Simulation summary

| compound | functional | remark | ΔH_rxn(298 K) [eV] |
|---|---|---|---|
| reaction Mo(CH2CHCH2)Cp(CO)2(g) + 9 H2O2(g) → Mo(s) + 10 CO2(g) + 14 H2(g) | ωB97M(2) with measured sublimation enthalpies | the same calculation in ωB97M-V missed its lab check | -26.51 |